one iron atom on an unsupported, defect-free monolayer of GaSe; rev-vdW-DF2 on r²SCAN+rVV10 geometries (remark: the same calculation in r2SCAN+rVV10 missed its lab check); adsorption energy at the most stable site, relative to the isolated atom (positive = bound) 3.15 eV; ETS (through-sheet penetration, free atom = 0) -0.75 eV